DFT (r2SCAN) gives Ti5ZnSb2(101) surface (I4/mcm) (11.4-Å-thick slab) a work function of 3.76 eV. BLYP gives CoGe2(101) surface (I4/mcm) (7.5-Å-thick slab) a work function of 4.10 eV. DFT (LDA) gives Ni3Cu2Ga(10-10) surface (P-3m1) (10.3-Å-thick slab) a work function of 5.04 eV. HSE12s gives a (100)-oriented slab of Ag4Al3 (slab thickness ca. 11 Å, Miller indices {211} in the underlying cubic lattice, Hg substitution at the outermost Ag positions) a work function of 4.40 eV.